DFT-PBEsol gives Mg on In's site in zinc-blende InAs (F-43m) (charge -1) a distance from Mg to As (the 4 nearest As) of 2.59 Å.